Calculated properties

crystal & space group & case & method & calculated bandgap [eV] \\
\hline
GaAlNP & Cm & biaxially strained by -2% in the (010) plane & PBEsol & 0.38 \\